Computed values

Q: What does DFT-r2SCAN give for tetragonal Nb3WMo4 (P4/mmm, No. 123)?
A: The plasma frequency is 7.78 eV, the root-mean-square Fermi velocity is 8.73 ×10⁵ m/s, the product of resistivity and mean free path is 7.43 ×10⁻¹⁶ Ω m², the smallest principal plasma frequency is 7.72 eV, the ħω_p (max) is 7.89 eV and the ρλ along the most favorable axis is 7.24 ×10⁻¹⁶ Ω m².

Q: What does r²SCAN+rVV10 give for TbNpPo4 (Imm2)?
A: The plasma frequency is 3.19 eV, the root-mean-square Fermi velocity is 5.96 ×10⁵ m/s, the product of resistivity and mean free path is 36.5 ×10⁻¹⁶ Ω m², the smallest principal plasma frequency is 1.25 eV, the ħω_p (max) is 5.01 eV and the ρλ along the most favorable axis is 19.2 ×10⁻¹⁶ Ω m².

Q: What does DFT-r2SCAN give for orthorhombic CaPd5Sn3 (Cmcm, No. 63)?
A: The plasma frequency is 3.31 eV, the root-mean-square Fermi velocity is 4.62 ×10⁵ m/s, the product of resistivity and mean free path is 22.7 ×10⁻¹⁶ Ω m², the smallest principal plasma frequency is 2.87 eV, the ħω_p (max) is 3.61 eV and the ρλ along the most favorable axis is 19.7 ×10⁻¹⁶ Ω m².

Q: What does DFT-r2SCAN give for orthorhombic Sc2ZrZn (Imm2, No. 44)?
A: The plasma frequency is 3.29 eV, the root-mean-square Fermi velocity is 3.01 ×10⁵ m/s, the product of resistivity and mean free path is 14.4 ×10⁻¹⁶ Ω m², the smallest principal plasma frequency is 2.65 eV, the ħω_p (max) is 4.12 eV and the ρλ along the most favorable axis is 10.1 ×10⁻¹⁶ Ω m².